compound  symmetry  functional  result  expt.
Y3Sb5O12  I213, no. 199  HSE  calculated VBM–CBM gap 3.25 eV  -
Li3CuHgZnSnSiS8  P1, no. 1  r²SCAN  ρ 3.77 g/cm^3; E_compound − E_competing phases 11 meV atom⁻¹; cohesive energy Ec 3.53 eV per atom  -
R-Nb2O5  -  r²SCAN+rVV10  formation energy -2.90 eV per atom  Nb2O5 (phase not stated): formation enthalpy = -1940 kJ/mol (298 K)
cubic CaMn7O12  -  r²SCAN  ρ 5.14 g/cm^3; E_compound − E_competing phases -8 meV atom⁻¹; cohesive energy Ec 5.17 eV per atom; electronic density of states at the Fermi level N(EF) 0.13 per eV per atom  -